Formula  Symmetry  System  Method  Remark  Result
rutile tin dioxide  P42/mnm, No. 136  Ir_Sn center, charge +1, spin 1, about D2h symmetry, nucleus: Ir with 6 O at 1.94 to 1.97 Å, part of the defect and with the most spin  r²SCAN on HSE06 geometries  transition-metal guests' couplings missed their lab check; the orbital term is left out, and may be large; the isotropic part lacks core polarization; in a test radical the isotropic part was over 25% off the all-electron value  anisotropic ¹⁹³Ir hyperfine constant b (A∥ = a + 2b) 9.27 MHz
amorphous In-Ga-O with In:Ga = 2:1  -  O atom (neighbours Ga at 1.96 Å (which has 5 O), In at 2.11 Å (5 O), In at 2.19 Å (5 O); 2.8 Å from the defect) at an O vacancy holding one H (charge +1; as H on metal; the missing O was bonded to 2 In and 1 Ga; nearest metals Ga at 1.9 Å, In at 2.1 Å, In at 2.4 Å, Ga at 3.0 Å and In at 3.1 Å)  LAK on r²SCAN geometries  such values missed their lab check; a learned potential made the glass  ¹⁷O quadrupole coupling C_Q (eQV_zz/h) 3.99 MHz; quadrupolar asymmetry parameter ηQ 0.23
missing Si atom near the SiO2/4H-SiC(1-100) interface  -  on the 4H-SiC side, 2.1 Å from interface 2, site with 4 C nearest neighbors  TASK  one site in one model; shallow levels aren't counted; the defect moves or rebonds away from this site; includes a wider rearrangement of the stack  equilibrium defect charge at EF − EV = 0, referenced to the 4H-SiC valence band 2 e; stable charge state at the CBM of 4H-SiC -3 e
H2 adsorbed on Al-terminated Al3Ti(110) precovered with 8.6 I per nm²  -  A = 1.4 nm²  rev-vdW-DF2  the surface itself rearranges; the layer rearranges into a lower form than its reference; the layer has a lower arrangement that the search missed; the search may have missed a lower arrangement of the layer; may include a further rebuilding of the surface  total net Bader charge summed over the adsorbate atoms -0.01 e; adsorption-induced work function change 0.00 eV; largest harmonic frequency of the adsorbed species 4270 cm⁻¹